1. orthorhombic MgCsH3: DFT (r2SCAN) magnetic moment 0.00 Bohr magnetons per atom
2. Nb2BSe (P63/mmc): DFT (r2SCAN) magnetic moment 0.00 Bohr magnetons per atom
3. InLiS2 (I41/amd): DFT (r2SCAN) magnetic moment 0.00 Bohr magnetons per atom
4. NaB12 (Fm-3m): DFT (r2SCAN) magnetic moment 0.00 Bohr magnetons per atom
5. Pt3CaO6 (C2/m): DFT (r2SCAN) magnetic moment 0.00 Bohr magnetons per atom
6. Mn3LiGe2Te6 (R-3m): DFT (r2SCAN) magnetic moment 0.36 Bohr magnetons per atom
7. Ni4KO8 (I4/m): r²SCAN+U magnetic moment 0.08 Bohr magnetons per atom
8. Ca2SnSiO4IBr (P-1): r²SCAN+rVV10 magnetic moment 0.00 Bohr magnetons per atom
9. cubic BN: r²SCAN+rVV10 magnetic moment 0.00 Bohr magnetons per atom
10. Al2HgSiP4 (I-42m): hybrid DFT (HSE06) magnetic moment 0.00 Bohr magnetons per atom
11. BeOsTa4Si2 (I4/mcm): DFT (PBEsol) magnetic moment 0.00 Bohr magnetons per atom
12. TlAgTe (Pnma): r²SCAN+rVV10 magnetic moment 0.00 Bohr magnetons per atom
13. YLu3O6 (Ia-3): DFT (r2SCAN) magnetic moment 0.00 Bohr magnetons per atom
14. Hf4CN3 (R-3m): DFT (r2SCAN) magnetic moment 0.00 Bohr magnetons per atom
15. ScTaO4 (Cmmm): DFT (r2SCAN) magnetic moment 0.00 Bohr magnetons per atom
16. Nd2PdSi3 (P6/mmm): DFT (r2SCAN) (remark: 4f moments left out) magnetic moment 0.00 Bohr magnetons per atom